{"formula": "Ba₃TeS₂(101̄1) slab", "sg": "P3̄m1", "case": "outermost layer half a layer of Ba, subsurface S, Ba and Te", "xc": "r²SCAN+rVV10", "calculated electronic band gap of the surface [eV]": 1.82}